DFT results

compound & symmetry & theory & formation energy [eV/atom] \\
\hline
K3Sc3US8 & R-3m, #166 & r²SCAN+rVV10 & -1.99 \\
Cs2LiEuCl6 & Fm-3m & r²SCAN+rVV10 & -2.37 \\
K2TlPaTe4 & P2/m, #10 & r²SCAN+rVV10 & -1.02 \\
C15H18N2O3 & P21, #4 & r²SCAN+rVV10 & -0.25 \\
C20H10F10 & P-1, #2 & r²SCAN+rVV10 & -0.52 \\
Mg2Pd2Zn15 & R-3m, #166 & r2SCAN & -0.16 \\
Rb5Tl3O & Cmcm, #63 & r2SCAN & -0.49 \\
lithium tetrahydroberyllate (Li2BeH4) & I-42m, #121 & r2SCAN & -0.35 \\
CePt4B & P6/mmm & r2SCAN & -0.85 \\
Rb3PaS4 & Cmmm, #65 & r²SCAN+rVV10 & -1.68 \\
La2NiPtP2 & P-6m2 & r2SCAN & -1.40 \\
Fr2RbV3F12 & R-3, #148 & r²SCAN+U & -3.21 \\
SrDyF5 & C2/c, #15 & r2SCAN & -4.41 \\
CoPtTe4 & C2/m, #12 & r²SCAN+rVV10 & -0.31 \\
Zr5BiP2 & I4/mcm & r2SCAN & -1.07 \\
Sr2Ag3Zn4Sn & P-4m2, #115 & r2SCAN & -0.26 \\
SrAgIrF6 & P-31c & r2SCAN & -2.33 \\
Rb4AcNp3O12 & Im-3m & r2SCAN & -2.94 \\
GeSe2F5 & C2/m & r²SCAN+rVV10 & -1.88 \\
Na2InPuBr8 & P2/m & r²SCAN+U & -1.57 \\
La3RhIr & C2/m, #12 & r2SCAN & -0.71 \\
HfNbB3 & Cmcm, #63 & r2SCAN & -0.97 \\
VMo2Cr6 & C2/m, #12 & r2SCAN & 0.07 \\
Pd2ZrSb & P63/mmc & r2SCAN & -0.72 \\
Cs3Pb2Br3Cl4 & Immm, #71 & r²SCAN+rVV10 & -1.74 \\
NaBiMnF6 & P-31c & r²SCAN+U & -2.79 \\
Cs2Cd3Br8 & C2/m, #12 & r²SCAN+rVV10 & -1.34 \\
Li3RaAs2 & C2/m, #12 & r2SCAN & -0.94 \\
Sc2Fe2C3 & C2/m & r2SCAN & -0.27 \\
Ag2Au8In & C2/m, #12 & r2SCAN & -0.06 \\
V2Mo & C2/m, #12 & r2SCAN & -0.09 \\
GaSn2Bi & I-42d & r²SCAN+rVV10 & 0.05 \\